Compound, Space group, System, Theory, Remark, Result
tetragonal Ba3Ti2S7, #139, "Te_S (site 3 of 3), 1 in 14", DFT (PBEsol), -, density of states within about 0.4 eV of the Fermi level 0.205 states/eV per atom
tetragonal ordered Sr0.5Ca2.5Zn2 (110), #123, 10.4 Å film, DFT (r2SCAN), doubtful, density of states within about 0.2 eV of the Fermi level 0.915 states/eV per atom
tetragonal Pd3NiCu2, #123, "neutral V_Pd (next to 4 Cu and 4 Ni), 24-atom cell", DFT (PBEsol), -, mean outward shift of the defect site's first shell of neighbours -0.195 Å; largest shift of a host atom 0.300 Å
MgHgS2, -, "(010) film, about 9 Å thick (on the ordered crystal's own axes), with Cd for the outermost Hg", vdW-DF3-opt1, -, ionization potential 6.14 eV